Simulation summary

| formula | symmetry | system | method | result |
|---|---|---|---|---|
| Ba1 Co2 Ga4 Mg2 Sr1 | P4/mmm, #123 | 2:2 superlattice | PBEsol | density of states within about 0.4 eV of the Fermi level 0.549 states/eV per atom |
| MnCoGe | P63/mmc | - | MACE-MPA-0 (machine-learned potential) | volume 12.6 Å³ per atom |
| delafossite copper aluminum dioxide | R-3m, #166 | - | HSE06 | calculated band gap 3.48 eV |
| Ir2 La1 Y1 Zn1 | Pmmm, #47 | 1:1 superlattice | TASK | density of states within about 0.4 eV of the Fermi level 0.498 states/eV per atom |